Calculated properties

According to r2SCAN-D4/SMD//B3LYP-D4, the Si-H bond of Si(OSiH3)2(SiH3)-H, a model cluster for native silicon oxide, oxidized by aqueous H2SO5 (3 additional explicit water molecules, 1 M preassociated etchant, stepwise oxidation) (remark: this method missed its lab check; a structure keeps a stray imaginary mode) has a Gibbs energy of the intermediate relative to the separated reactants (adduct, 25 °C) of 56.9 kJ/mol.
At the DLPNO-CCSD(T)/CBS//B3LYP-D4 plus ωB97M-V/SMD solvation level, the cleavage of the Si(OH)2-O Si-O bond in ring Si(OH)2O(SiH2O) (strained-SiO2 cluster model) by HF in the presence of HCl, in water (3 extra explicit H2O, [preassociated etchant] = 1 M, associative mechanism) (remark: this method missed its lab check; a structure keeps a stray imaginary mode) shows a Gibbs energy of the intermediate relative to the separated reactants (adduct, 25 °C) of -21.7 kJ/mol.
At the LC-ωPBE-D3(BJ)/SMD//B3LYP-D4 level, the aqueous cleavage of the Si-Cl bond of Si(SiH3)3-Cl (a cluster model of silicon after a halogen's etch) by HO2⁻ (keeping its O-O bond) (3 additional explicit H₂O, etchant at 1 mol L⁻¹, associative reaction path) (remark: this method missed its lab check) shows a Gibbs energy of the intermediate relative to the separated reactants (adduct, 25 °C) of -50.5 kJ/mol.
According to PBE0-D3(BJ)/SMD//B3LYP-D4, Y–O bond cleavage in YCl2(H2O)-OY(OH)2(H2O) (a cluster model of Y2O3) by HCl in aqueous solution (3 additional explicit water molecules, 1 M preassociated etchant, incoming ligand binds to the metal first) (remark: this method missed its lab check; includes the metal's uptake of water; the metal may hold too few waters; forms with a further bridge, which can be much lower, were left out) has a Gibbs energy of the intermediate relative to the separated reactants (with the bond whole and a new group other than water on the metal, 25 °C) of -126.7 kJ/mol, a Gibbs energy of the second transition state relative to the separated reactants (Y-O breaks, 25 °C) of -83.1 kJ/mol and a Gibbs energy of the product complex relative to the separated reactants (25 °C) of -96.3 kJ/mol.